Calculated properties

HSE06 gives the titanium adatom defect on an unsupported 2H-WSe2 monolayer with 4% in-plane biaxial tensile strain (remark: the same atoms are lower as another defect; such sites, shapes and spins missed their lab check) a height of the Ti atom above the outermost atomic plane (q = +1) of 1.53 Å, a q_Bader(Ti), charge state +1 of 1.13 e, a M_tot (spin only, q = -1) of 1 Bohr magnetons, a d(Ti–Se) to the nearest neighbour at q = -1 of 2.39 Å, a height of the Ti atom above the outermost atomic plane (q = -1) of 0.51 Å and a q_Bader(Ti), charge state -1 of 1.29 e.